Calculated properties

rev-vdW-DF2 predicts that Ag in place of one Si atom in the top plane of the Mo/Si-terminated tetragonal MoSi2(110) surface has a height of the silver atom over the uppermost atoms of the pristine surface of 0.61 Å, an Ag offset from the lattice site of 0.61 Å, a nearest-neighbor Ag–Si distance of 2.66 Å, a nearest-neighbor Ag–Mo distance of 2.78 Å, an AIM atomic charge q_Ag of -0.23 e and a maximum relaxation distance of any host atom of 0.08 Å.